r²SCAN predicts that monoclinic IrAsP in P2$_{1}$, #4 has a gap slope with pressure of 13.0 meV/GPa, a calculated gap slope with log volume of -2.41 eV and a hydrostatic bulk modulus of 186 GPa.
r²SCAN gives SrCu3Sn4O12 in Im-3 an electrons per atom (filled shells, Cu 3d) of 9.2, a band centre from the valence band top (filled shells, Cu 3d) of -2.00 eV, an electrons per atom (filled shells, Sn 5s) of 0.6, a band centre from the valence band top (filled shells, Sn 5s) of -7.35 eV, an electrons per atom (filled shells, Sn 5p) of 0.9 and a band centre from the valence band top (filled shells, Sn 5p) of -4.75 eV.
r²SCAN gives orthorhombic MgCuAs in Pnma, #62 a formation energy of -0.43 eV per atom.
r²SCAN gives KBaCoH6 in F-43m an electrons per atom (filled shells, K 3p) of 6.0, a band centre from the valence band top (filled shells, K 3p) of -12.95 eV, an electrons per atom (filled shells, Ba 5p) of 6.0, a band centre from the valence band top (filled shells, Ba 5p) of -12.03 eV, an electrons per atom (filled shells, Co 3d) of 7.9 and a band centre from the valence band top (filled shells, Co 3d) of -0.61 eV.
r2SCAN+rVV10 predicts that SrSnAs in P4/nmm has a mean Bader basin volume (Sr) of 19.8 Å³, a mean Bader basin volume (Sn) of 31.5 Å³ and a mean Bader basin volume (As) of 38.0 Å³.
r2SCAN+U predicts that monoclinic Ca$_{15}$NiIr$_{4}$O$_{24}$ in P2, #3 has a sizes of spin moments (with spin-orbit coupling, Ni) of 1.66 μB and a net spin moment (with spin-orbit coupling) of 1.39 μB per formula unit.
r2SCAN + SOC gives hexagonal lithium niobite in P6$_{3}$/mmc, #194 a valence spin splitting of 0.00 meV, a valence spin splitting coefficient α of 0.00 eV Å, a conduction spin splitting of 0.00 meV and a conduction spin splitting coefficient α of 0.00 eV Å.
r²SCAN gives orthorhombic La$_{4}$SiN$_{2}$ in Cmcm, #63 a formation energy of -1.09 eV per atom.